formula	space group	system	functional	remark	result
PbIBr2	C2/m, no. 12	-	optB86b-vdW	-	volumetric mass density 5.17 g/cm³; energy relative to the most stable decomposition products 52 meV per atom
In2GeTe4	I-4, no. 82	-	HSE06	-	calculated lowest direct bandgap 1.68 eV
BeAg2SiS4	I-4, no. 82	-	r2SCAN	-	magnetic moment 0.0 μB/atom
Hg2MgS3	Imm2, no. 44	H_{i}	the study of a defect (r2SCAN+rVV10, against HSE06's band edges)	-	formation energy of the defect with the Fermi level at mid-gap, under growth conditions that favour it 0.73 eV
Ti3MgN4	Pm-3m, no. 221	-	r2SCAN	-	volumetric mass density 4.90 g/cm³; energy relative to the most stable decomposition products 7 meV per atom; cohesive energy per atom 6.13 eV atom⁻¹; total density of states (TDOS) at EF 0.24 per eV per atom
CuNdO2 (01-12) surface	R-3m, no. 166	-	HSE06, as a correction to r2SCAN	4f levels left out	E_vac − EC (HSE06) 1.67 eV; IP (HSE06, most stable facet) 5.44 eV
ZrGd3O	Pm-3m, no. 221	-	r2SCAN	-	elongation of the equilibrium morphology 1; equilibrium morphology flatness 1; dominant facet family's share of the equilibrium crystal shape (ECS) area 48 %; average surface energy of the equilibrium crystal shape 1.121 J/m²; formation energy ΔEf for a 5 nm crystallite -0.908 eV atom⁻¹; sphericity of the Wulff shape 0.94
TiPb18SiO22 (112) surface	I4, no. 79	-	r2SCAN+rVV10	may be polar	specific surface energy 0.6 J/m²